Calculated properties

According to PBE, KRbAu2 (space group No. 225) (-0.8% (001) biaxial strain) has a lowest zone-center optical phonon frequency (negative if imaginary) of 30.40 1/cm.
According to HSE06, HfSiO4 (hafnium(IV) silicate) (space group No. 65) (+1.2% (001) biaxial strain) has a theoretical min. direct gap of 3.356 eV.
According to PBE, BaSb2 (space group No. 11) has a volume of 36 Å^3/atom.
At the vdW-DF2 level, Li2ScTa (space group No. 25) (+1.5% uniaxial deformation along [100], cell otherwise fixed) (remark: doubtful: the average over energy may be far from the value at the Fermi level itself, and can even change the other way) shows an average DOS within approximately ±0.2 eV of the Fermi level of 0.940 states/eV per atom.
At the PBE level, SiSn (space group No. 164) (remark: without LO-TO splitting) shows a maximum zone-center phonon frequency (no LO-TO splitting) of 368 1/cm.
At the PBEsol level, CdSnSi2O7 (space group No. 5) (under biaxial strain of +1.5% in the (001) plane, other dimensions fixed) shows a m_h* (harmonic average over directions) of 2.268 m_0.
According to PBE, NaLiSb2F12 (space group No. 166) (-0.8% (10-10) biaxial strain) has a strain-induced change in total energy of 0.476 meV per atom and a ⟨σ_∥⟩ (tension positive) of -0.297 GPa.
At the HSE06@PBE level, HfGeSi2O8 (space group No. 44) shows a theoretical band-gap energy of 4.6 eV.
At the PW91 level, Pd2AuAg (space group No. 12) (remark: doubtful: it includes the strain energy of another functional's geometry) shows a formation energy of -0.1 eV/atom.
At the PBEsol level, Cd4SSe2Te (space group No. 6) (under biaxial strain of +2.25% in the (010) plane, other dimensions fixed) shows a mean distance to the closest neighbouring atom of 2.640 angstrom, a shortest Te nearest-neighbour distance of 2.801 angstrom and a maximum first-shell bond length around tellurium of 2.836 angstrom.
At the r²SCAN level, Fe2CrO4 (space group C2/c) (on the lattice of Mn2CrO4) shows an average DOS within approximately ±0.4 eV of the Fermi level of 0.528 states/eV per atom, a spin polarization P close to the Fermi level of -16.24 % and a highest spin magnetic moment among all atomic sites of 3.866 Bohr magnetons.
According to PBEsol, K2WAuF6 (space group No. 225) (remark: doubtful: a missing or small moment may come from starting with too little spin, or none) has an average DOS within approximately ±0.2 eV of the Fermi level of 1.160 states/eV per atom.
According to MACE-MPA-0 (machine-learned potential), InGa3Al2Sb6 (space group No. 156) has an elastic stiffness constant C44 of 20.35 GPa, a Voigt-Reuss-Hill Poisson ratio ν_VRH of 0.290, an empirically estimated Vickers hardness of 3.563 GPa, a longitudinal sound speed in the polycrystalline material of 4.003 km/s, a S-wave velocity of the polycrystalline material of 2.178 km/s and a Debye temperature from elastic wave velocities of 230.7 K.
At the r²SCAN level, NbSi5C6 (space group P3m1) shows a D_calc of 3.848 g/cm³, a mean distance to the closest neighbouring atom of 1.907 angstrom, an a of 3.117 angstrom, a unit cell dimension c of 15.66 angstrom and a mean Nb-site bond distance (CN = 4) of 2.073 angstrom.
At the PBEsol level, MgZnO2 (space group No. 26) (+1% uniaxial strain parallel to [100]) (remark: without LO-TO splitting) shows a maximum zone-center phonon frequency (no LO-TO splitting) of 544 1/cm.
At the LDA level, ScInO3 (space group No. 9) shows a theoretical min. direct gap of 2.406 eV.